- melt-quenched amorphous InGaZnO₄ (quench rate 270 K/ps), O atom (bonded to 2 In and 1 Ga; 3.75 Å from the defect) at interstitial H (charge +1; as a hydroxyl; nearest metals Zn at 2.4 Å, Zn at 2.5 Å, Zn at 2.6 Å, Ga at 2.6 Å and In at 2.6 Å): LAK on r2SCAN geometries (remark: such values missed their lab check; a learned potential made the glass) quadrupole coupling C_Q of ¹⁷O 2.94 MHz